Benchmark for LiMgAlH6 (P321)

Formation energy
- calculated, r2SCANh: -0.261 eV/atom
- calculated, r2SCAN+rVV10: -0.262 eV/atom
- calculated, DFT-HSE06: -0.221 eV/atom
- calculated, DFT-r2SCAN: -0.252 eV/atom
- measured: -186.4 kJ/mol, or -0.2147 eV/atom (formation enthalpy)